Calculated properties

Calculations on NaCl-type tin monophosphide with PET-MAD-S 1.6 (machine-learned potential) yield a Voigt–Reuss–Hill shear modulus of 40.62 GPa, an E_VRH of 102.7 GPa, a total-energy difference E − E_P-3m1 of 11.13 meV/atom, a Poisson's ratio (Hill) of 0.264, a longitudinal sound speed in the polycrystalline material of 4.667 km/s and a polycrystalline shear wave velocity of 2.643 km/s. With PBEsol+D3(BJ)+SOC, we obtain for CuAu-ordered Ga2AsSb (P-4m2) (remark: doubtful) a Voigt–Reuss–Hill shear modulus of 34.65 GPa, an E_VRH of 88.00 GPa, an elastic constant C11 of 115.5 GPa, an elastic constant C12 of 28.54 GPa, an elastic constant C13 of 47.21 GPa and an elastic constant C33 of 96.49 GPa. With SevenNet-0 (machine-learned potential), we obtain for WTiO4 (Cmmm) (remark: doubtful: it relaxed to a cell whose proportions differ from the given one's by over 8%) a Voigt–Reuss–Hill shear modulus of 37.88 GPa, an E_VRH of 107.3 GPa, a Poisson's ratio (Hill) of 0.416, a longitudinal sound speed in the polycrystalline material of 6.113 km/s, a polycrystalline shear wave velocity of 2.314 km/s and an elastic-constant Debye temperature T_D of 345.6 K. Calculations on PtPd5 (Pmmm, no. 47) with EAM (force field) yield a Voigt–Reuss–Hill shear modulus of 57.27 GPa and an E_VRH of 157.7 GPa.